First-principles data

Q: What does harmonic transition-state theory on r2SCAN+rVV10//rev-vdW-DF2 give for formation of cyclo[C(CHC)CHCHCHCH]* and H* from cyclo[C(CHCH)CHCHCHCH]* on the Mo(110) facet (remark: the same calculation in rev-vdW-DF2 missed its lab check on barriers)?
A: The log10 k_fwd (s⁻¹) at 200 °C is 6.6, the log10 k_fwd (s⁻¹) at 300 °C is 7.8, the log10 k_fwd (s⁻¹) at 400 °C is 8.6 and the log₁₀(k_−1/s⁻¹), reverse step, per site with θ = 1 for each reacting adsorbate, T = 300 °C is 4.3.

Task: estimate the transition-state theory on r2SCAN+rVV10 result for the reaction O-H* + Hf(NMe2)4 → O-Hf(NMe2)3* + HNMe2 (with further changes of bonds; Hf(NMe2)4 = tetrakis(dimethylamido)hafnium) on 4H-SiC(0001) with each outermost Si atom capped by a single OH (0.98 nm² supercell, gas pressure 10 Pa) (remark: this method missed its lab check on sticking probabilities; includes a surface proton's move; no saddle was found; on the hexagonally stacked one of this polytype's two terraces; other bonds change too).
Answer: lg(r_net / s⁻¹) per site, competing pathways excluded, T = 150 °C 4.1, lg(r_net / s⁻¹) per site, competing pathways excluded, T = 250 °C 3.7, lg(r_net / s⁻¹) per site, competing pathways excluded, T = 350 °C 2.1 and lg(r_net / s⁻¹) per site, competing pathways excluded, T = 450 °C 0.8

Task: estimate the ωB97M-V/SMD//B3LYP-D4 result for the intermediate in the aqueous oxidation of the Si-Si bond of SiH2(OH)-Si(OH)3 (a cluster model of silicon) by H2O2 (3 further explicit waters, etchant at 1 mol/L, multistep oxidation; at this point: adduct).
Answer: WBI of the Si–Si bond to the leaving group 0.86, IAO charge on the central Si atom 0.80 e and q_IAO(leaving Si) 1.45 e

Q: What does r2SCAN+rVV10 give for Mo(C6H6)2 adsorbed on α-cristobalite SiO2(101) with 4.9 single silanols per nm² (coverage 0.61 per nm², intact) (remark: this method missed its lab check)?
A: The electronic adsorption energy ΔE_ads, exothermic negative is -0.84 eV.